Calculated properties

| Formula | Symmetry | Case | Method | Remark | Result |
|---|---|---|---|---|---|
| Au2HfAl | Fm-3m | neutral Al vacancy, Al-rich | r2SCAN | ends as Au on Al's site beside a vacancy of Au | ΔE$_f$ without atomic relaxation 1.28 eV |
| Nb$_5$Si$_3$ | I4/mcm, tetragonal | neutral Si vacancy (VSi), site 8h at 0.37 0.87 0, Si-rich | r2SCAN | - | ΔE$_f$ without atomic relaxation 3.13 eV; change in total magnetization 0.0 μ_B |
| anti-Ruddlesden-Popper Ca$_4$Sb$_2$O | - | neutral O vacancy (VO), O-rich | r²SCAN+rVV10 | - | ΔE$_f$ without atomic relaxation 6.98 eV; change in total magnetization 0.0 μ_B |
| Dy4PdGa12 | Im-3m | neutral Pd vacancy, Pd-rich | r2SCAN | - | ΔE$_f$ without atomic relaxation 3.08 eV; ΔM$_{tot}$ (excluding 4f moments) 0.0 μ_B |
| SrZnPF | P4/nmm, tetragonal | neutral P vacancy (VP), P-rich | r2SCAN | - | ΔE$_f$ without atomic relaxation 3.02 eV; change in total magnetization 0.9 μ_B |
| L10 MnAl | - | neutral Mn vacancy (VMn), Mn-rich | r2SCAN | - | ΔE$_f$ without atomic relaxation 1.63 eV; change in total magnetization 3.3 μ_B |
| chalcopyrite InGaSb$_2$ | - | neutral Sb vacancy (VSb), Sb-rich | r²SCAN+rVV10 | - | ΔE$_f$ without atomic relaxation 3.41 eV |
| Mg$_3$Nb$_6$O$_{11}$ | P-3m1, trigonal | neutral Mg vacancy (VMg), site 1a at 0 0 0, Mg-rich | r2SCAN | - | ΔE$_f$ without atomic relaxation 5.08 eV |
| langasite-type La$_3$Ga$_5$SnO$_{14}$ | - | neutral Ga vacancy (VGa), site 2d at 1/3 2/3 0.47, Ga-rich | r2SCAN | - | ΔE$_f$ without atomic relaxation 9.76 eV; change in total magnetization 1 μ_B |
| Ge | - | neutral Ge vacancy (VGe), Ge-rich | r2SCAN | - | ΔE$_f$ without atomic relaxation 3.17 eV; change in total magnetization 0.0 μ_B |
| Ga$_4$AsP$_3$ | P-43m, cubic | neutral As vacancy (VAs), As-rich | r2SCAN | - | ΔE$_f$ without atomic relaxation 4.25 eV; change in total magnetization 1 μ_B |
| La$_2$SiO$_4$Se | Pbcm, orthorhombic | neutral Se vacancy (VSe), Se-rich | r2SCAN | - | ΔE$_f$ without atomic relaxation 4.68 eV; change in total magnetization 0.0 μ_B |
| Zr2Au | I4/mmm | neutral Au vacancy, Au-rich | r2SCAN | - | ΔE$_f$ without atomic relaxation 2.17 eV; change in total magnetization 0.0 μ_B |
| rutile-type PdF$_2$ | - | neutral Pd vacancy (VPd), Pd-rich | r2SCAN | - | ΔE$_f$ without atomic relaxation 3.27 eV; change in total magnetization 2 μ_B |
| Sr$_2$CuFeO$_3$S | P4/nmm, tetragonal | neutral Fe vacancy (VFe), Fe-rich | r2SCAN | - | ΔE$_f$ without atomic relaxation 6.76 eV |
| K$_2$PbBe$_2$F$_8$ | R-3m, rhombohedral | neutral F vacancy (VF), site 18h at 0.16 0.84 0.57, F-rich | r2SCAN | - | ΔE$_f$ without atomic relaxation 6.72 eV; change in total magnetization 1 μ_B |
| CuInO(PO4) | Pnma | neutral P vacancy, P-rich | r2SCAN | - | ΔE$_f$ without atomic relaxation 16.10 eV; change in total magnetization 3 μ_B |
| YCoC$_2$ | Amm2, orthorhombic | neutral Y vacancy (VY), Y-rich | r2SCAN | - | ΔE$_f$ without atomic relaxation 5.23 eV; change in total magnetization 0.0 μ_B |
| NbAs2 | C2/m | neutral As vacancy, site 4i at 0.14 0 0.53, As-rich | r2SCAN | - | ΔE$_f$ without atomic relaxation 2.88 eV; change in total magnetization 0.0 μ_B |
| CrB-type YGe | - | neutral Ge vacancy (VGe), Ge-rich | r2SCAN | - | ΔE$_f$ without atomic relaxation 2.63 eV |
| beta-NaHSO$_4$ | - | neutral O vacancy (VO), site 4e at 0.28 0.07 0.13, O-rich | r2SCAN | - | ΔE$_f$ without atomic relaxation 5.12 eV; change in total magnetization 0.0 μ_B |
| LaCuSe$_2$ | P2$_1$/c, monoclinic | neutral Se vacancy (VSe), site 4e at 0.41 0.11 0.72, Se-rich | r2SCAN | - | ΔE$_f$ without atomic relaxation 4.05 eV; change in total magnetization 0.0 μ_B |
| beta-ZnMoO$_4$ | - | neutral O vacancy (VO), site 4g at 0.28 0.39 0.06, O-rich | r2SCAN | - | ΔE$_f$ without atomic relaxation 4.75 eV |
| NiPS$_3$ | C2/m, monoclinic | neutral P vacancy (VP), P-rich | r²SCAN+rVV10 | - | ΔE$_f$ without atomic relaxation 5.76 eV; change in total magnetization 3 μ_B |